DFT results

Q: What does HSE give for Ca₂AuCu₃Ge₄ in P-4m2, tetragonal?
A: The density of electronic states g(E) within roughly 0.4 eV on either side of the Fermi level is 0.316 states/eV per atom.

Task: estimate the r²SCAN result for an Au_{Cr} center in L12 CrPt₃ in Pm-3m, cubic (1 of 8 replaced).
Answer: density of electronic states g(E) within roughly 0.4 eV on either side of the Fermi level 1.092 states/eV per atom, DOS spin polarization near E_F 42.94 %, net spin magnetic moment per cell 20.52 μ_B and largest local spin magnetic moment μ_spin 3.216 μ_B

Q: What does DFT-LDA give for ZrTi₂V₃C₆ in C2/m, monoclinic?
A: The density of electronic states g(E) within roughly 0.4 eV on either side of the Fermi level is 0.411 states/eV per atom.

Task: estimate the HSE03 result for post-perovskite CaIrO₃.
Answer: density of electronic states g(E) within roughly 0.4 eV on either side of the Fermi level 0.309 states/eV per atom

Q: What does BEEF-vdW give for a Nb_{Hf} center in ordered Hf₁.₅Zr₀.₅C in R-3m, rhombohedral (1 of 12 replaced)?
A: The density of electronic states g(E) within roughly 0.4 eV on either side of the Fermi level is 0.562 states/eV per atom.

Task: estimate the GGA-PBEsol result for Ta₅Co in P2/m, monoclinic (remark: doubtful: it relaxed to a cell whose proportions differ from the given one's by over 8%).
Answer: density of electronic states g(E) within roughly 0.4 eV on either side of the Fermi level 0.826 states/eV per atom, DOS spin polarization near E_F 1.65 % and largest local spin magnetic moment μ_spin 0.673 μ_B

Task: estimate the r2SCAN+rVV10 result for a Ta_{Nb} center (site 2 of 5) in Nb₅CrCN₅ in Pm, monoclinic (1 of 10 replaced) (remark: not the ground state).
Answer: density of electronic states g(E) within roughly 0.4 eV on either side of the Fermi level 0.370 states/eV per atom, DOS spin polarization near E_F 6.15 %, net spin magnetic moment per cell 6.04 μ_B and largest local spin magnetic moment μ_spin 2.744 μ_B

Q: What does optB88-vdW give for a neutral Ni_{Ru} center in Ru₂Co₃NiAl₆ in Pmmm, orthorhombic (24-atom supercell)?
A: The density of electronic states g(E) within roughly 0.4 eV on either side of the Fermi level is 0.425 states/eV per atom.

Q: What does HSE give for CaMg₄Au₂ in P4₂/mnm, tetragonal?
A: The density of electronic states g(E) within roughly 0.4 eV on either side of the Fermi level is 0.353 states/eV per atom.

Q: What does DFT-LDA give for a Cu_{Pt} center (next to 2 Pt, 4 Si, 4 Ti and 2 Zr) in ZrTiPt₂Si₂ in Pmc2₁, orthorhombic (1 of 8 replaced)?
A: The density of electronic states g(E) within roughly 0.4 eV on either side of the Fermi level is 0.448 states/eV per atom.

Task: estimate the r2SCAN+SOC result for a neutral V_{Pd} center (10-fold site) in Pd₇BiAs₂ in Fmmm, orthorhombic (30-atom supercell).
Answer: density of electronic states g(E) within roughly 0.4 eV on either side of the Fermi level 0.463 states/eV per atom

Q: What does optB86b-vdW give for a neutral Nᵢ center in WRu₂Ni in P4/mmm, tetragonal (32-atom supercell)?
A: The density of electronic states g(E) within roughly 0.4 eV on either side of the Fermi level is 0.767 states/eV per atom.

Task: estimate the GGA-PBEsol result for a Ga_{Ge} center (next to 3 Hf and 6 Rh) in HfRhGe in P31m, trigonal (1 of 9 replaced).
Answer: density of electronic states g(E) within roughly 0.4 eV on either side of the Fermi level 0.585 states/eV per atom

Task: estimate the optB86b-vdW result for Sb substituting for Ta in a sheet of TaW2S4Se2 (1 in 5).
Answer: density of electronic states g(E) within roughly 0.4 eV on either side of the Fermi level 0.263 states/eV per atom

Task: estimate the r²SCAN result for NiCr₂S₄ in I4₁/amd, tetragonal (remark: doubtful).
Answer: density of electronic states g(E) within roughly 0.4 eV on either side of the Fermi level 0.442 states/eV per atom, DOS spin polarization near E_F 86.89 % and largest local spin magnetic moment μ_spin 2.801 μ_B
Experimentally, NiCr2S4 (monoclinic, C2/m) has an ordered moment of 2 μB (for Cr, neutron diffraction).

Task: estimate the rMGGAC result for an As_{Si} center (site 3 of 5) in ordered W₀.₆Mo₀.₄Si₂ in I4/mmm, tetragonal (with 5% arsenic).
Answer: density of electronic states g(E) within roughly 0.4 eV on either side of the Fermi level 0.137 states/eV per atom

Q: What does GAM give for TiZnIn₂ in P4/mmm, tetragonal?
A: The density of electronic states g(E) within roughly 0.4 eV on either side of the Fermi level is 0.449 states/eV per atom.

Task: estimate the GGA-PBEsol result for an O_{N} center (site 2 of 2) in Ta₂CN in P-6m2, hexagonal (with 25% oxygen).
Answer: density of electronic states g(E) within roughly 0.4 eV on either side of the Fermi level 0.395 states/eV per atom

Q: What does HSEsol give for a Hf_{Nb} center (site 2 of 3) in ZrNb₅C₅ in P-1, triclinic (1 of 15 replaced)?
A: The density of electronic states g(E) within roughly 0.4 eV on either side of the Fermi level is 0.290 states/eV per atom.

Q: What does GGA-PBEsol give for a Cd_{Cu} center in Cu₂GeTe₃ in Imm2, orthorhombic (with 25% cadmium)?
A: The density of electronic states g(E) within roughly 0.4 eV on either side of the Fermi level is 0.216 states/eV per atom.

Task: estimate the r2SCAN+D3(BJ) result for a neutral Zr_{Ca} center in CaY₂ZrP₄ in P2/m, monoclinic (32-atom supercell).
Answer: density of electronic states g(E) within roughly 0.4 eV on either side of the Fermi level 0.168 states/eV per atom

Q: What does GGA-PBEsol give for Cd substituting for Hg in Cu2HgSnSTe3 in Cm (1 in 4)?
A: The density of electronic states g(E) within roughly 0.4 eV on either side of the Fermi level is 0.153 states/eV per atom.

Task: estimate the r2SCAN+D3(BJ) result for a Ti_{Mo} center in ZrNbMoN₃ in P-3m1, trigonal (1 of 8 replaced).
Answer: density of electronic states g(E) within roughly 0.4 eV on either side of the Fermi level 0.373 states/eV per atom

Task: estimate the GGA-PBEsol result for a neutral V_{Am} center in AmCl₃ in P6₃/m, hexagonal (24-atom supercell) (remark: doubtful).
Answer: density of electronic states g(E) within roughly 0.4 eV on either side of the Fermi level 1.342 states/eV per atom and DOS spin polarization near E_F 97.74 %

Q: What does rev-vdW-DF2 give for a neutral V_{Si} center (site 3 of 5) in W₄MoGe₅Si₅ in Cm, monoclinic (30-atom supercell)?
A: The density of electronic states g(E) within roughly 0.4 eV on either side of the Fermi level is 0.337 states/eV per atom.

Task: estimate the GGA-PBEsol result for a neutral O interstitial in Au8Cu in I4/mmm (27-atom cell).
Answer: density of electronic states g(E) within roughly 0.4 eV on either side of the Fermi level 0.281 states/eV per atom

Task: estimate the rSCAN result for a Bi_{Zr} center (8-fold site) in Mn5Si3-type Zr₅Si₃ (with 10% bismuth).
Answer: density of electronic states g(E) within roughly 0.4 eV on either side of the Fermi level 0.619 states/eV per atom

Q: What does r²SCAN give for a neutral Co-on-In antisite (8-fold site) in CoAuIn3 in P3m1 (30-atom cell) (remark: doubtful: the average over energy may be far from the value at the Fermi level itself, and can even change the other way)?
A: The density of electronic states g(E) within roughly 0.4 eV on either side of the Fermi level is 0.465 states/eV per atom.

Q: What does optB88-vdW give for a neutral Zn_{Te} center in Y₆ZnTe₂ in P-62m, hexagonal (27-atom supercell)?
A: The density of electronic states g(E) within roughly 0.4 eV on either side of the Fermi level is 1.326 states/eV per atom.

Task: estimate the LDA (VWN) result for ZrTaSe₂Te₂ in P-3m1, trigonal.
Answer: density of electronic states g(E) within roughly 0.4 eV on either side of the Fermi level 0.408 states/eV per atom

Q: What does GGA-PBEsol give for Rh2Pt in P-3m1?
A: The density of electronic states g(E) within roughly 0.4 eV on either side of the Fermi level is 1.510 states/eV per atom.

Task: estimate the r2SCAN+SOC result for a neutral Tiᵢ center in Zr₂TiN in Immm, orthorhombic (36-atom supercell).
Answer: density of electronic states g(E) within roughly 0.4 eV on either side of the Fermi level 0.723 states/eV per atom